Simulation summary

Formula; Space group; Functional; Average DOS within approximately ±0.2 eV of the Fermi level [states/eV per atom]; Average vF [10⁵ m/s]
HfRu2Cu; P4/mmm; PBEsol; 1.130; 3.355